Computed values

According to r2SCAN ΔSCF, InGaZnO4 quenched into the amorphous state at 270 K ps⁻¹ (pristine, quenched model 7) (remark: such values missed their lab check; a learned potential made the glass) has a change in the average core-level separation E_b(O 1s) − E_b(In 3d) compared with the In2O3 crystal of 0.06 eV, a shift in the mean binding-energy separation (O 1s minus Ga 2p) with respect to crystalline β-Ga2O3 of -0.23 eV and a change in the average core-level separation E_b(O 1s) − E_b(Zn 2p) compared with the ZnO crystal of -0.35 eV.
At the transition-state theory on r2SCAN+rVV10 level, the reaction O-[C5H13O2Si]* + HfCl4 → O-HfCl3* + [C5H13O2Si]Cl at a full inhibitor layer of trimethoxy(propyl)silane (bound by Si(nPr)(OMe)3 + H* → SiC5H13O2* + CH4O; 2.8 per nm²), less one molecule per cell, on amorphous SiO2 with 4.1 OH per nm² (1.45 nm² cell, gas at 10 Pa) (remark: not checked against measurements; an unconfirmed saddle; one patch of a glass that a learned potential made; the slab has a lower form; with estimated vibrations) shows a log10(ν / s⁻¹) of the reaction out of the adsorbed state at 250 °C of 13.1 and a lg(k/s⁻¹) for the reaction starting from the adsorbed state, 250 °C of -7.2.